Computed values

chalcopyrite AgGaSe2 (space group I-42d), Ag-on-Ga antisite by r2SCAN with HSE06 band edges (remark: further charges may be stable) => no. of unpaired electrons for defect charge 0 2, no. of unpaired electrons for defect charge -1 1, no. of unpaired electrons for defect charge -2 0.00
CaSi2O5 (space group P-1), substitutional La impurity at the Ca site, 2i site at (0.11, 0.53, 0.21) by r2SCAN with HSE06 band edges (remark: further charges may be stable) => no. of unpaired electrons for defect charge +1 0.00, no. of unpaired electrons for defect charge 0 1